First-principles data

| formula | space group | theory | remark | highest zone-center phonon frequency [cm-1] |
|---|---|---|---|---|
| Ag2GeS2Te | Imm2 | PET-MAD-S 1.6 (machine-learned potential) | without LO-TO splitting | 375 |
| MgZrHg | P4/nmm | BEEF-vdW | without LO-TO splitting | 215 |